{"formula": "CdAt3", "sg": "C2", "case": "Br substituting for At (site 1 of 4), 1 in 24", "xc": "MS1", "remark": "doubtful: it includes the strain energy of another functional's geometry", "substitution energy [eV]": -0.28}
{"formula": "GaNiPtSc (11-20)", "sg": "No. 186", "case": "10.4 Å film", "xc": "r²SCAN", "mean distance to the nearest neighbour [Å]": 2.528, "distance between the film's outermost nuclei [Å]": 8.339, "shortest distance between two atoms [Å]": 2.421}
{"formula": "MgZnS2", "sg": "P-4m2", "case": "Cu substituting for Mg, 1 in 8", "xc": "DFT-LDA", "remark": "doubtful: it includes the strain energy of another functional's geometry", "substitution energy [eV]": 2.83}
{"formula": "Br4CdNa2", "sg": "No. 65", "xc": "GGA-PBEsol", "lattice constant a [Å]": 8.452, "lattice constant b [Å]": 11.79, "lattice constant c [Å]": 4.068, "density [g/cm³]": 3.916, "mean distance to the nearest neighbour [Å]": 2.826, "mean distance from Br to its 4 nearest neighbours [Å]": 2.885}
{"formula": "SeTeZr", "sg": "No. 186", "case": "free-standing 2D crystal, 5 layers", "xc": "rVV10", "density of states within about 0.2 eV of the Fermi level [states/eV per atom]": 0.258}
{"formula": "GeRh3Y2", "sg": "No. 166", "case": "La_Y center, 1 in 8", "xc": "rMS-RPBEl", "remark": "doubtful: it includes the strain energy of another functional's geometry", "substitution energy [eV]": 0.27}
{"formula": "As2BiGa4P", "sg": "No. 111", "xc": "PET-OMat-S+D3(BJ) (machine-learned potential)", "transverse speed of sound in a polycrystal [km/s]": 2.523, "elastic Debye temperature [K]": 287.7}
{"formula": "H4Na2Ni", "sg": "No. 139", "case": "Zn_Ni center, 1 in 9", "xc": "DFT-LDA", "density of states within about 0.4 eV of the Fermi level [states/eV per atom]": 0.150}
{"formula": "Sn2HfF8", "case": "Pb substituting for Sn in a sheet, 1 in 8", "xc": "HSE", "computed widest gap near the Fermi level [eV]": 5.718, "computed gap between filled and empty levels [eV]": 5.718}
{"formula": "MgO4Y2", "sg": "No. 74", "case": "Zr_Y center (6-fold site), 1 in 8", "xc": "r²SCAN", "computed widest gap near the Fermi level [eV]": 4.181, "computed gap between filled and empty levels [eV]": 0.000}
{"formula": "ordered InTe0.5Se0.5", "sg": "No. 164", "case": "free-standing 2D crystal, 1 layer", "xc": "SevenNet-0+D3(BJ) (machine-learned potential)", "cleavage energy [J/m2]": 0.32}
{"formula": "As3B6PSb2", "sg": "No. 156", "case": "Vac_As[0] center (site 3 of 3), 48-atom cell, from the pure elements", "xc": "r²SCAN+D4", "remark": "doubtful: it includes the strain energy of another functional's geometry", "defect formation energy [eV]": 5.55}
{"formula": "C6CaMg3", "sg": "No. 6", "xc": "GGA-PBEsol", "hole mass (harmonic mean over directions) [m_e]": 1.433, "shear modulus (Hill average) [GPa]": 29.51, "Young's modulus (Hill average) [GPa]": 79.24, "highest zone-centre vibration of the computed cell [cm⁻¹]": 1756, "energy of mixing from Mg2C3 and Ca2C3 in the Pnnm structure [meV/atom]": 18.4, "Poisson's ratio (Hill average)": 0.343}
{"formula": "CaFeGe2Ir", "sg": "No. 119", "xc": "PET-OMat-S (machine-learned potential)", "energy of formation [eV/atom]": -0.48}
{"formula": "Cd2S3TeZn2 (11-20)", "sg": "No. 160", "case": "8.1 Å film", "xc": "GAM", "electron affinity [eV]": 3.78}
{"formula": "Cu4Sc3Si4", "sg": "No. 12", "case": "Pb_Si center (3-fold site), 1 in 12", "xc": "r²SCAN+SOC", "density of states within about 0.4 eV of the Fermi level [states/eV per atom]": 0.241}
{"formula": "In3AlSb4", "sg": "P3m1", "xc": "r²SCAN+rVV10", "volume [Å³/atom]": 33.2}
{"formula": "Al3Co2Mn", "sg": "No. 123", "case": "Mn_Co[0] center, 24-atom cell, from the pure elements", "xc": "GGA-PBEsol", "defect formation energy [eV]": 1.02}
{"formula": "W", "sg": "Pm-3n", "case": "Al substituting for W (12-fold site), 1 in 32", "xc": "HSE", "density of states within about 0.4 eV of the Fermi level [states/eV per atom]": 0.351}
{"formula": "RbAuF6", "sg": "R-3", "case": "neutral F interstitial, 24-atom cell", "xc": "HSE", "largest shift of a host atom [Å]": 0.565}
{"formula": "Se15SiW8", "sg": "No. 156", "xc": "rMS-RPBEl", "computed widest gap near the Fermi level [eV]": 0.309, "computed gap between filled and empty levels [eV]": 0.309}
{"formula": "Pt5Sn (100)", "sg": "No. 12", "case": "12.5 Å film", "xc": "GGA-PBEsol", "work function [eV]": 5.15}
{"formula": "Bi2Co2ScTa (100)", "sg": "No. 31", "case": "8.6 Å film", "xc": "r²SCAN+rVV10", "ionization energy [eV]": 4.24}
{"formula": "BaO8P2Si", "sg": "No. 12", "case": "Br_O center (4-fold site), 1 in 24", "xc": "DFT-LDA", "remark": "doubtful: it includes the strain energy of another functional's geometry", "substitution energy [eV]": 5.25}
{"formula": "C2CrN2Ti3", "sg": "No. 99", "case": "Vac_N[0] center (next to 4 Cr and 2 Ti), 32-atom cell", "xc": "PBEsol+DMFT", "largest lasting moment of a d shell in the paramagnet [μB]": 2.635, "largest instantaneous moment of a d shell [μB]": 3.021}
{"formula": "Sc3Au2Cu", "sg": "P4/mmm", "xc": "SevenNet-0 (machine-learned potential)", "remark": "without LO-TO splitting", "top optical phonon [cm-1]": 166}
{"formula": "FeNbRu2 (110)", "sg": "No. 123", "case": "8.8 Å film", "xc": "mBEEF", "remark": "doubtful: it includes the strain energy of another functional's geometry", "surface energy [J/m2]": 2.31}
{"formula": "VRuCoSi3", "sg": "R3m", "case": "Cu substituting for Ru, 1 in 4", "xc": "rMS-RPBEl", "remark": "doubtful: it includes the strain energy of another functional's geometry", "substitution energy [eV]": 0.63}
{"formula": "Ag9Ga2Sn", "sg": "No. 123", "case": "Cd_Ag center (site 2 of 4), 1 in 18", "xc": "LAK", "remark": "doubtful: it includes the strain energy of another functional's geometry", "substitution energy [eV]": -0.08}
{"formula": "AuBi6Pt", "sg": "No. 12", "case": "Vac_Au[0] center, 32-atom cell", "xc": "AM05", "density of states within about 0.4 eV of the Fermi level [states/eV per atom]": 0.499}
{"formula": "Al2NSc6", "sg": "No. 225", "case": "Pb_Al center, 1 in 8", "xc": "OFR2", "density of states within about 0.4 eV of the Fermi level [states/eV per atom]": 0.874}
{"formula": "Co3Ru3TiW", "sg": "No. 115", "xc": "GGA-PBEsol", "computed band gap [eV]": 0.00}